Calculated properties

formula	case	theory	remark	result
initially clean Al(110) surface with Br at a coverage of 6.7 × 10¹⁴ cm⁻²	recoil ejection of AlBr from the surface, outward normal recoil on the AlBr moiety as a whole, bridging ligands shared with neighbours included, surface coordination 7 Al-Al/1 Al-Br/1 Br-Al, Al 2.24 Å down from the highest atom, 0.90 nm² surface cell, 0 K, 3.651 eV, one trajectory	r²SCAN molecular dynamics	-	sphere-integrated magnetic moment on the AlBr fragment after 195.98 fs 0.00 Bohr magnetons; sphere-integrated magnetic moment on the AlBr fragment after 246.62 fs 0.00 Bohr magnetons; sphere-integrated magnetic moment on the AlBr fragment after 305.06 fs 0.00 Bohr magnetons
Ir(111) surface with a 1/4 ML (2×2) oxygen overlayer in fcc hollow sites	C atom (bonded to O and 3 C) of intact adsorbed tBuOH, surface coverage 0.98 nm⁻²	PBEsol ΔSCF on r²SCAN+rVV10 geometries	not checked against measurements	core-level C 1s binding-energy shift (relative to C bonded to O and 3 C in gaseous tBuOH, after adding the adsorbate-free surface's work function) -0.28 eV
W(110)-(2×1) with 0.5 ML of O in threefold hollow sites	N atom (in C2H6N; bonded to 2 C, and to 2 W of the surface) of the adsorbed product of the step Ti(NMe2)4 → Ti(NMe2)3* + NMe2*, surface coverage 0.88 nm⁻²	PBEsol ΔSCF on r²SCAN+rVV10 geometries	not checked against measurements; the product may have lower forms	N 1s BE shift vs. N bonded to 2 C and Ti in Ti(NMe2)4(g) (adsorbate-free surface WF added) 0.86 eV
amorphous indium-gallium oxide (1:5 In:Ga)	Ga atom (bonded to 4 O; 3.96 Å from the defect) at an O vacancy with one H 4.1 Å away (charge +1; as H on metal; the missing O was bonded to 3 Ga; the metals nearest to the vacant site are Ga at 2.2 Å, Ga at 2.6 Å, Ga at 2.9 Å, Ga at 3.1 Å and Ga at 3.1 Å)	r2SCAN	such values missed their lab check; a learned potential made the glass	C_Q(⁷¹Ga) -18.4 MHz; asymmetry parameter η of the electric field gradient tensor 0.69
H atom transfer from adsorbed CH₃NH₂ to the Si-terminated Mo₅Si₃(110) surface, leaving CH₃NH*	-	RPBE//rev-vdW-DF2	not checked against measurements	surface reaction energy ΔE, each adsorbate in its own cell -0.76 eV
reaction Pt(CH3)3(Cp)* → Pt(CH2)(CH3)2(Cp)* + H* on Si-terminated PtSi(011) (axes b < a < c) precovered with 15.8 Si per nm²	supercell area of 1.58 nm²	rev-vdW-DF2	the search may have missed a lower arrangement of the layer	TS C···H distance (bond cleavage) 1.96 Å; transition-state imaginary-mode wavenumber with immobile slab atoms, sign dropped 554 cm-1; total net Bader charge of the adsorbed species in the TS geometry -0.27 e; zero-point energy correction to the forward activation energy -0.14 eV
self-trapped holes (a peroxide at charge +2) in amorphous In-Ga-Zn oxide (In:Ga:Zn = 4:1:1)	on atoms within a few Å of an O site at the top of the valence band, originally bonded to Ga at 1.83 Å, Zn at 1.94 Å, Zn at 2.10 Å, In at 2.17 Å	r2SCAN	a learned potential made the glass; not checked against measurements, and a related check on crystals missed; a single hole may be bound too weakly; one site in one model	charge-state transition level (2+/+) under the CBM 0.99 eV; charge-state transition level (2+/+) referenced to the VBM 0.16 eV
CCHCHC* dissociation to 2 CHC* on the Al/Ru termination of RuAl(110)	-	rev-vdW-DF2	this method missed its lab check	barrier height from the adsorbed reactant to the transition state 1.13 eV